Simulation summary

SrAu2Ga3 (C2/m) by r²SCAN → interband ε_2 at 3 eV 9.3, interband ε_2 at 5 eV 4.7
MoPd5Cu4 (P4/mmm) by r²SCAN → interband ε_2 at 3 eV 13, interband ε_2 at 5 eV 6.7
Ba2YTiO6 (Fm-3m) by r²SCAN → interband ε_2 at 3 eV 0.09, interband ε_2 at 5 eV 3.8
SrCa2ScSe4 (P2/m) by r2SCAN+rVV10 → interband ε_2 at 0.5 eV 0.41, interband ε_2 at 0.75 eV 0.25, interband ε_2 at 1 eV 0.53, interband ε_2 at 1.25 eV 3.0, interband ε_2 at 1.5 eV 1.8, interband ε_2 at 2 eV 0.92
Y6Sb2As3Te (C2/m) by r2SCAN+rVV10 → interband ε_2 at 0.5 eV 0.75, interband ε_2 at 0.75 eV 0.39, interband ε_2 at 1 eV 0.85, interband ε_2 at 1.25 eV 3.9, interband ε_2 at 1.5 eV 7.5, interband ε_2 at 2 eV 9.1
LaMgPdGe2 (I-4m2) by r²SCAN → interband ε_2 at 3 eV 13, interband ε_2 at 5 eV 9.8
ordered Hf0.5Ti2.5Ru2 (P4/mmm) by r²SCAN → interband ε_2 at 0.5 eV 75, interband ε_2 at 0.75 eV 34, interband ε_2 at 1 eV 33, interband ε_2 at 1.25 eV 28, interband ε_2 at 1.5 eV 24, interband ε_2 at 2 eV 34
Sr2Zn3Ge (Pmm2) by r²SCAN → interband ε_2 at 0.5 eV 28, interband ε_2 at 0.75 eV 20, interband ε_2 at 1 eV 17, interband ε_2 at 1.25 eV 28, interband ε_2 at 1.5 eV 18, interband ε_2 at 2 eV 9.1
Mg8IrAg2 (Immm) by r²SCAN → interband ε_2 at 3 eV 9.7, interband ε_2 at 5 eV 2.9
Fe5Si3 (Im-3m) by r²SCAN → interband ε_2 at 0.5 eV 27, interband ε_2 at 0.75 eV 16, interband ε_2 at 1 eV 12, interband ε_2 at 1.25 eV 13, interband ε_2 at 1.5 eV 14, interband ε_2 at 2 eV 34
Ca3Y2ScSe6 (C2/m) by r²SCAN → interband ε_2 at 3 eV 0.68, interband ε_2 at 5 eV 5.9
Ac4Rh3 (C2/m) by r²SCAN → interband ε_2 at 3 eV 16, interband ε_2 at 5 eV 4.5
Rh2Te3 (R-3c) by r²SCAN → interband ε_2 at 0.5 eV 26, interband ε_2 at 0.75 eV 39, interband ε_2 at 1 eV 28, interband ε_2 at 1.25 eV 23, interband ε_2 at 1.5 eV 21, interband ε_2 at 2 eV 20
CaLa2Ni2 (P4/mbm) by r²SCAN → interband ε_2 at 0.5 eV 65, interband ε_2 at 0.75 eV 52, interband ε_2 at 1 eV 36, interband ε_2 at 1.25 eV 29, interband ε_2 at 1.5 eV 23, interband ε_2 at 2 eV 21
TiV4Mo3 (P4/mmm) by r²SCAN → interband ε_2 at 3 eV 22, interband ε_2 at 5 eV 13
Zr2Pd9Zn (P4/mmm) by r²SCAN → interband ε_2 at 3 eV 18, interband ε_2 at 5 eV 8.0